First-principles data

compound & space group & functional & average volume per atom [Å^3/atom] \\
\hline
Li$_{2}$Mo$_{3}$S$_{4}$ & P1 & r²SCAN+rVV10 & 16.2 \\